Calculated properties

r2SCAN predicts that tetragonal ScTiCu$_4$Zn$_2$ (space group No. 123) has a formation energy of -0.23 eV/atom.

r2SCAN gives orthorhombic Mg$_3$Al$_7$Si$_4$O$_{22}$ (space group No. 38) a formation energy of -3.09 eV/atom.

r²SCAN+rVV10 gives triclinic CsAg$_2$ReBr$_8$ (space group No. 2) a states at the Fermi level per eV per atom of its element (Ag 4d) of 0.34, a states at the Fermi level per eV per atom of its element (Re 5d) of 0.73 and a states at the Fermi level per eV per atom of its element (Br 4p) of 0.34.

r2SCAN predicts that orthorhombic HfAu$_2$Zn$_8$ (space group No. 71) has an elastic constant (C44) of 44.0 GPa, an elastic constant (C55) of 45.0 GPa and an elastic constant (C66) of 9.5 GPa.

r2SCAN predicts that monoclinic Ti$_3$NbN (space group No. 12) has an interband ε2 (3 eV) of 15 and an interband ε2 (5 eV) of 11.

r2SCAN predicts that orthorhombic Y$_4$Cu$_3$In (space group No. 25) has a volume of 23.2 Å³/atom.

r2SCAN gives hexagonal Ac$_3$AlVS$_7$ (space group No. 173) a field gradient Vzz (Al) of -0.53 ×10²¹ V/m², a field gradient's asymmetry (Al) of 0.00, a quadrupole coupling size (Al) of 1.87 MHz, a highest NQR line (Al) of 0.561 MHz, a field gradient Vzz (Ac) of 27.3 ×10²¹ V/m² and a field gradient's asymmetry (Ac) of 0.67.

r²SCAN+rVV10 predicts that Rb3Ag2CaCl9 (space group P-3m1) has an interband ε2 (3 eV) of 0.00 and an interband ε2 (5 eV) of 0.04.

r2SCAN predicts that ZrNb3Co8 (space group P3m1) (remark: metallic, and in good metals electrons carry most of the heat) has a bulk over shear modulus of 3.31, a longitudinal sound speed of 5.54 km/s, a transverse sound speed of 2.57 km/s, a mean sound speed of 2.90 km/s, a Debye temperature of 364 K and a minimum lattice thermal conductivity of 1.1 W/(m K).

r2SCAN gives monoclinic Mg$_2$Cu$_4$Au$_3$ (space group No. 12) a states at the Fermi level per eV per atom of its element (Cu 3d) of 0.078 and a states at the Fermi level per eV per atom of its element (Au 5d) of 0.057.

r2SCAN gives cubic Er$_3$Pd$_8$Sb$_4$ (space group No. 225) an electrons per atom (filled shells, Er 5d) of 2.1, a band centre from the Fermi level (filled shells, Er 5d) of -2.90 eV, an electrons per atom (filled shells, Pd 4d) of 9.4, a band centre from the Fermi level (filled shells, Pd 4d) of -3.21 eV, an electrons per atom (filled shells, Sb 5s) of 1.5 and a band centre from the Fermi level (filled shells, Sb 5s) of -10.46 eV.

r2SCAN predicts that Sr3SeO6 (space group P21/c) has a mean Bader charge (Sr) of 1.61 e, a mean Bader charge (Se) of 2.90 e and a mean Bader charge (O) of -1.29 e.